* SrCaCu₂O₄ [No. 123], +0.5% biaxial strain parallel to (001): DFT (PBE) D(E) averaged from about 0.2 eV below to about 0.2 eV above EF 0.190 states/eV per atom, strain-induced change in total energy 0.790 meV atom⁻¹, mean in-plane stress σ∥ (positive = tensile) 1.833 GPa
* B11 TiAg [P4/nmm]: r2SCAN meta-GGA D(E) averaged from about 0.2 eV below to about 0.2 eV above EF 0.567 states/eV per atom, average Fermi velocity 3.906 10⁵ m/s
* Cu₃Pd₅ [No. 139]: r2SCAN meta-GGA D(E) averaged from about 0.2 eV below to about 0.2 eV above EF 0.752 states/eV per atom
* LaCo₂Ge₂ [No. 139]: MS2 D(E) averaged from about 0.2 eV below to about 0.2 eV above EF 0.452 states/eV per atom
* SiSn [I-4m2]: r²SCAN+rVV10 D(E) averaged from about 0.2 eV below to about 0.2 eV above EF 0.384 states/eV per atom, average Fermi velocity 12.83 10⁵ m/s
* PtMoS₂Te₂ [No. 156]: LAK D(E) averaged from about 0.2 eV below to about 0.2 eV above EF 0.523 states/eV per atom
* CaTi2Sn2 [P4/nmm]: DFT-LDA (remark: doubtful) D(E) averaged from about 0.2 eV below to about 0.2 eV above EF 1.537 states/eV per atom, DOS spin polarization near EF 20.43 %
* Co₂CuAl₂ [No. 166], -1.2% biaxial strain parallel to (0001): DFT (PBEsol) D(E) averaged from about 0.2 eV below to about 0.2 eV above EF 1.136 states/eV per atom, DOS spin polarization near EF -52.55 %, highest spin magnetic moment among all atomic sites 1.064 μB
* FeB-type titanium monoboride, +1.6% biaxial strain parallel to (001): DFT (PBEsol) D(E) averaged from about 0.2 eV below to about 0.2 eV above EF 0.507 states/eV per atom, strain-induced change in total energy 7.750 meV atom⁻¹, mean in-plane stress σ∥ (positive = tensile) 8.296 GPa
* Ag₄CuNiSn₂ [No. 6], -2.4% biaxial strain parallel to (010): DFT (PBE) D(E) averaged from about 0.2 eV below to about 0.2 eV above EF 0.376 states/eV per atom
* B2 nickel monoaluminide [No. 221], -1% [111] uniaxial strain: DFT-LDA D(E) averaged from about 0.2 eV below to about 0.2 eV above EF 0.393 states/eV per atom, average Fermi velocity 7.270 10⁵ m/s, strain-induced change in total energy 1.298 meV atom⁻¹, applied uniaxial stress (σ > 0 for tension) -3.719 GPa
* PrHg2 [P6/mmm]: SCAN (remark: not the ground state; doubtful: it relaxed to a cell whose proportions differ from the given one's by over 8%) D(E) averaged from about 0.2 eV below to about 0.2 eV above EF 1.311 states/eV per atom, average Fermi velocity 2.243 10⁵ m/s, DOS spin polarization near EF 69.21 %, highest spin magnetic moment among all atomic sites 2.184 μB